Computed values

Calculations on an O atom (bonded to 2 Al and 2 Ru of the surface) of reacted NO (split into N (on Al and Ru) and O (on Al and Ru)) on bare RuAl(110) (coverage 1.00 per nm²) with r²SCAN on r²SCAN+rVV10 geometries (remark: other products may be lower) yield a Bader charge of O (ground state) of -1.44 e, a Bader charge of O (with the core hole, counting its charge) of -0.93 e and an adsorbate's gain of Bader electrons with the core hole (which overstates the charge transfer) of 0.52.
Calculations on an O atom (in ClOS; bonded to S, and to Hf of the surface) of reacted SOCl2 (split into ClOS (on Hf and O) and Cl (on Hf)) on hydroxylated monoclinic HfO2(-111), with 2.3 terminal OH and 2.3 bridging OH per nm² (coverage 0.76 per nm²) with r²SCAN on r²SCAN+rVV10 geometries (remark: other products may be lower) yield a Bader charge of O (ground state) of -1.26 e, a Bader charge of O (with the core hole, counting its charge) of -0.75 e and an adsorbate's gain of Bader electrons with the core hole (which overstates the charge transfer) of 0.31.
With r²SCAN on r²SCAN+rVV10 geometries, we obtain for a surface O atom (bonded to H, and to C of the adsorbate; donating an H bond to O; 1.1 Å below the adsorbate-free surface's top heavy atom) beside reacted HCHO (turned into CH3O2 (with OH from the slab, on Al)) on amorphous Al2O3 with 7.2 OH per nm² (coverage 0.90 per nm²) (remark: one small patch, and a learned potential made the glass; the surface is metastable, as it has a lower form; other products may be lower) a Bader charge of O (ground state) of -1.23 e and a Bader charge of O (with the core hole, counting its charge) of -0.75 e.
With r²SCAN, we obtain for a P substitutional on O in monoclinic gallia (charge -1, on the O site with 3 Ga at 1.84 to 1.94 Å, atom: O with 4 Ga at 1.89 to 2.13 Å, 2.8 Å from the defect) a Bader charge of O (ground state) of -1.31 e and a change in the Bader charge of O (from the perfect crystal) of 0.00 e.
With r²SCAN on r²SCAN+rVV10 geometries, we obtain for an O atom (in ClMoO2; bonded to Mo, and to Rh of the surface; one of 2 alike) of the adsorbed product of the step MoO2Cl2 → MoO2Cl* + Cl* on bare Rh(111) (coverage 1.01 per nm²) (remark: the product may have lower forms) a Bader charge of O (ground state) of -0.85 e, a Bader charge of O (with the core hole, counting its charge) of -0.62 e and an adsorbate's gain of Bader electrons with the core hole (which overstates the charge transfer) of 0.84.
With r²SCAN on r²SCAN+rVV10 geometries, we obtain for a surface O atom (bonded to H and Ta; donating an H bond to O; 1.2 Å below the surface's top heavy atom; one of 3 alike) of a-Ta2O5 (4.7 OH/nm²) (remark: one small patch, and a learned potential made the glass; the surface is metastable, as it has a lower form) a Bader charge of O (ground state) of -1.25 e, a Bader charge of O (with the core hole, counting its charge) of -0.93 e and a range of the initial-state O 1s shifts over the like atoms (highest less lowest) of 0.54 eV.
Calculations on a C substitutional on O in magnesia (Fm-3m) (charge +4) with r²SCAN yield a Bader charge of O (one atom 3.7 Å from the defect's centre) of -1.66 e.
Calculations on a surface O atom (bonded to 2 Zn, and to Hf of the adsorbate; accepting an H bond from O; 1.7 Å below the adsorbate-free surface's top heavy atom) beside intact adsorbed HfCl4 on a-InGaZnO4 (6.9 OH/nm²) (coverage 0.86 per nm²) with r²SCAN on r²SCAN+rVV10 geometries (remark: one small patch, and a learned potential made the glass; the surface is metastable, as it has a lower form; a bond of the surface opens) yield a Bader charge of O (ground state) of -1.26 e and a Bader charge of O (with the core hole, counting its charge) of -0.79 e.